We ran r2SCAN+rVV10 on La in Im-3m and found that its crystallographic density D_x is 6.16 g/cm³, its decomposition energy ΔE_d (compound minus competing phases) is 107 meV atom⁻¹, its atomization energy per atom is 4.11 eV atom⁻¹ and its density of states at the Fermi energy is 1.43 per eV per atom. As measured, it has a density of 5970 kg/m³ (γ, bcc, high-temperature phase, stable above 868 C). As measured, La (P63/mmc) has a cohesive energy of 431 kJ/mol (heat of atomisation). When the tetragonal ZnF₂ (100)/tetragonal SnO₂ (100) heterointerface, coincidence cell 2 is calculated with r2SCAN+rVV10 with HSE06 band edges, the barrier height for holes going from ZnF₂ to SnO₂ is -1.14 eV and the barrier height for electrons going from SnO₂ to ZnF₂ is 2.16 eV. We ran r2SCAN+rVV10 on Pm-3m MgAu(100) on P-1 HfZrO4(001) [baddeleyite (001)] (remark: this method failed a lab check: work of separation) and found that its work of separation is 1.34 J/m^2. When the In₀.₅Al₀.₄₃₇₅Ga₀.₀₆₂₅As/In₀.₅Al₀.₄₃₇₅Ga₀.₀₆₂₅As₀.₈₇₅Sb₀.₁₂₅ interface grown on In₀.₈₇₅Al₀.₁₂₅As(001) is calculated with HSE06 + SOC, the barrier height for electrons going from In₀.₅Al₀.₄₃₇₅Ga₀.₀₆₂₅As to In₀.₅Al₀.₄₃₇₅Ga₀.₀₆₂₅As₀.₈₇₅Sb₀.₁₂₅ is 0.0112 eV, the barrier height for holes going from In₀.₅Al₀.₄₃₇₅Ga₀.₀₆₂₅As to In₀.₅Al₀.₄₃₇₅Ga₀.₀₆₂₅As₀.₈₇₅Sb₀.₁₂₅ is -0.111 eV, the calculated E_g(In₀.₅Al₀.₄₃₇₅Ga₀.₀₆₂₅As) is 1.01 eV and the calculated E_g(In₀.₅Al₀.₄₃₇₅Ga₀.₀₆₂₅As₀.₈₇₅Sb₀.₁₂₅) is 0.914 eV.